crystal & symmetry & case & method & result \\
\hline
Ti$_{3}$Pt & Pm$\bar{3}$n, No. 223 & Ag$_{Pt}$ defect, 1 in 8 & DFT (r2SCAN) & cell parameter a 5.034 angstrom; average distance from the dopant site to its 12 nearest neighbors 2.859 angstrom; change in cell volume per atom 0.724 % \\
TiAl3 & C2/m & - & DFT (r2SCAN) & cell parameter a 5.035 angstrom; unit-cell parameter b 2.909 angstrom; unit cell dimension c 9.114 angstrom \\
Ti$_{4}$AuZn & P4/mmm, No. 123 & W$_{Ti}$ defect (next to 8 Ti and 4 Zn), 1 in 16 & DFT (r2SCAN) & cell parameter a 3.056 angstrom; unit cell dimension c 10.52 angstrom; average distance from the dopant site to its 12 nearest neighbors 2.861 angstrom; change in cell volume per atom -0.681 % \\
Cd3Zn3S4Se2 & P-4m2 & P substituting for Se, 1 in 4 & DFT (r2SCAN) & cell parameter a 3.979 angstrom; unit cell dimension c 17.55 angstrom; average distance from the dopant site to its 4 nearest neighbors 2.434 angstrom; change in cell volume per atom -1.022 % \\
Nb$_{2}$Sn$_{3}$S$_{7}$Se$_{3}$ & Cm, No. 8 & - & r2SCAN+D3(BJ) & cell parameter a 13.54 angstrom; unit-cell parameter b 3.608 angstrom; unit cell dimension c 14.51 angstrom; calculated density 4.710 g/cm3; mean NN distance 2.518 angstrom; β (conventional cell) 93.57 deg \\
CaCu$_{4}$Zn$_{2}$ & I4/mmm, No. 139 & - & DFT (r2SCAN) & cell parameter a 6.414 angstrom; unit cell dimension c 4.987 angstrom; calculated density 6.880 g/cm3; mean NN distance 2.507 angstrom; mean bond length at the Cu site for 11-fold coordination 2.706 angstrom \\
Heusler MnFe2Si & - & Y substituting for Mn, 1 in 8 & DFT (r2SCAN) & cell parameter a 5.639 angstrom; average distance from the dopant site to its 8 nearest neighbors 2.560 angstrom; change in cell volume per atom 5.037 % \\
Ga$_{8}$Te$_{3}$Se$_{4}$S & P1, No. 1 & As$_{Se}$ defect (site 3 of 4), 1 in 8 & rVV10 & cell parameter a 3.966 angstrom; unit-cell parameter b 6.876 angstrom; unit cell dimension c 16.48 angstrom; average distance from the dopant site to its 3 nearest neighbors 2.457 angstrom; change in cell volume per atom -0.938 % \\
InClBr$_{2}$ & C2, No. 5 & - & HSE06+D3 & cell parameter a 6.632 angstrom; unit-cell parameter b 11.68 angstrom; unit cell dimension c 6.756 angstrom; calculated density 4.127 g/cm3; mean NN distance 2.611 angstrom; β (conventional cell) 107.5 deg \\
WMoS$_{3}$Se & Imm2, No. 44 & - & r2SCAN+D3(BJ) & cell parameter a 3.201 angstrom; unit-cell parameter b 25.19 angstrom; unit cell dimension c 5.537 angstrom \\
Mo$_{15}$Co & Pm$\bar{3}$m, No. 221 & - & DFT (r2SCAN) & cell parameter a 6.278 angstrom \\
In$_{3}$Ga$_{2}$P$_{5}$ & C2, No. 5 & - & DFT (r2SCAN) & cell parameter a 12.74 angstrom; unit-cell parameter b 5.727 angstrom; unit cell dimension c 9.018 angstrom \\